Simulation summary

Formula	Space group	Theory	B0 [GPa]
HgAg2Ca2	C2/m	GGA-PBEsol	50
Nb3AgO8	Ibam	r²SCAN	195